With SevenNet-0 (machine-learned potential), we obtain for tantala (Cmmm) (under 3 GPa) a lowest q = 0 optical phonon frequency ν_opt (minus sign if imaginary) of 12.46 1/cm.
With vdW-DF3-opt2, we obtain for niobium arsenide (I4_1md) (under biaxial strain of +1% in the (110) plane) a lowest q = 0 optical phonon frequency ν_opt (minus sign if imaginary) of 144.0 1/cm.